Calculated properties

CoRh (100) surface in Pmmn, No. 59, 9.1 Å thin film
functional: DFT-LDA
work function: 4.98 eV

KNaTe in F-43m, No. 216
functional: GGA-PBE
theoretical bandgap: 2.03 eV

alpha-arsenic, sheet, 2 ML
functional: DFT-LDA
cleavage energy E$_{cl}$: 0.64 J/m^2

In$_{3}$Sr (0001) surface in P6$_{3}$/mmc, No. 194, 10.0 Å thin film
functional: WC
remark: doubtful: it includes the strain energy of another functional's geometry
surface energy σ: 0.62 J/m^2

AgAu$_{5}$Pt$_{6}$ in I4mm, No. 107
functional: GGA-PBEsol
ΔE$_{f}$: 0.01 eV/atom

Hf$_{5}$N$_{7}$Zr$_{2}$ in Immm, No. 71
functional: DFT-LDA
ΔE$_{f}$: -2.21 eV/atom

alpha-GeSe in Pnma
functional: GGA-PBEsol
remark: doubtful: it includes the strain energy of another functional's geometry
ΔE$_{f}$: -0.23 eV/atom
experiment: formation enthalpy -50.3 kJ/mol (298.15 K)

BiSSbTe$_{2}$, sheet
functional: GGA-PBE
remark: doubtful
E$_{vac}$ − E$_{CBM}$: 4.98 eV

TiFeI6 in R3, sheet, 1 layer
functional: DFT-LDA
maximum spin magnetic moment on a single atom: 3.361 μB

Au$_{3}$CuPb$_{2}$Zr$_{3}$ in P-62m, No. 189
functional: GGA-PBEsol
mean atomic volume: 19.6 Å^3/atom

AgAl$_{3}$ (001) surface in C2/m, No. 12, 9.6 Å thin film
functional: DFT-LDA
theoretical bandgap: 0.00 eV

AgPb in Pm-3m
functional: GGA-PBEsol
theoretical bandgap: 0.00 eV

NaBr in R-3m, neutral Na interstitial, under +1.5% of biaxial strain in the (111) plane, 32-atom cell, Br-rich
functional: GGA-PBE
formation energy: 5.17 eV

Ca$_{2}$PtZn in Amm2, No. 38
functional: GGA-PBE
remark: without LO-TO splitting
highest optical phonon frequency at Γ: 204 cm-1

Cd$_{3}$S$_{2}$Te in P3m1, No. 156, neutral oxygen interstitial, -3% biaxial strain in the (0001) plane of the ordered structure, 24-atom supercell
functional: DFT-LDA
displacement d$_{max}$ of the most displaced host atom: 0.301 Å

Co$_{2}$Ir in Immm, No. 71
functional: SevenNet-l3i5 (machine-learned potential)
polycrystalline shear modulus in the Voigt-Reuss-Hill approximation: 118.3 GPa
Young's modulus (Voigt–Reuss–Hill average): 301.9 GPa
Voigt-Reuss-Hill Poisson ratio ν$_{VRH}$: 0.276
longitudinal sound velocity v$_{l}$ (polycrystalline): 5.182 km/s
transverse acoustic velocity v$_{T}$ in polycrystalline form: 2.882 km/s
θ$_{D}$ from elastic constants: 416.8 K

BaBrNSr in R3m, No. 160, substitutional carbon on the nitrogen site, substituted fraction x = 1/7
functional: GGA-PBEsol
theoretical largest E$_{g}$ near the Fermi energy: 0.586 eV
theoretical ε(lowest unoccupied) − ε(highest occupied): 0.209 eV

ordered Sn$_{0.125}$Si$_{0.875}$ in P3m1, No. 156, substitutional arsenic on the tin site, substituted fraction x = 1/4
functional: DFT-LDA
remark: doubtful: it includes the strain energy of another functional's geometry
ΔE$_{sub}$: -0.16 eV

calcium, (110) film, roughly 10 Å in thickness, outermost Ca sites occupied by Sr
functional: PW91
work function: 2.61 eV

MoS$_{8}$TaW$_{2}$ in Pmm2, No. 25, substitutional arsenic on the sulfur site (next to 2 Ta and 1 W), substituted fraction x = 1/16
functional: GGA-PBE
mean density of states in a window of roughly ±0.4 eV centred on E$_{F}$: 0.267 states/eV per atom

MoNbSe$_{3}$Te in P3m1, No. 156
functional: DFT-LDA
remark: doubtful: the average over energy may be far from the value at the Fermi level itself, and can even change the other way
mean density of states in a window of roughly ±0.4 eV centred on E$_{F}$: 0.460 states/eV per atom

NaAg2 in Fd-3m, neutral H interstitial, 24-atom cell, Ag-rich
functional: GGA-PBEsol
remark: doubtful: it includes the strain energy of another functional's geometry
formation energy: 0.27 eV

titanium sesquioxide (0001) surface in R-3c, No. 167, 6.9 Å thin film
functional: DFT-LDA
mean density of states in a window of roughly ±0.2 eV centred on E$_{F}$: 1.161 states/eV per atom

Al$_{5}$As$_{4}$GaP$_{2}$ in Cm, No. 8
functional: rev-vdW-DF2
remark: doubtful
conduction-band effective mass: 0.33 m_0